formula  symmetry  case  functional  theoretical energy gap between occupied and unoccupied states [eV]
In$_{4}$Al$_{3}$Sb$_{7}$  Cm  Sb-site Se (site 7 of 7), 1 in 21  HSE06  0.000
SnGe  P$\bar{6}$m2  neutral Sn on the Ge site (site 1 of 3), 36-atom cell  HSE06  0.000